| formula | space group | theory | theoretical band gap [eV] |
|---|---|---|---|
| MgZrF6 | R-3 | DD-r2SCANH with spin-orbit coupling | 13.26 |
| Na3NbO4 | P-43m | DFT-HSE06 | 5.52 |
| monoclinic Ag3VO4 | No. 15 | DFT-HSE06 | 1.99 |
| KSbB2O6 | Cc | DFT-HSE06 | 4.98 |
| trigonal Gd2GeCl2 | No. 164 | r2SCAN+rVV10 | 0.30 |
| orthorhombic Cs2Ag2TiTe4 | No. 21 | DFT-PBE | 1.08 |
| monoclinic LiIO4 | No. 14 | DFT-HSE06 | 2.59 |
| triclinic KNiI4 | No. 2 | DFT-PBE | 0.00 |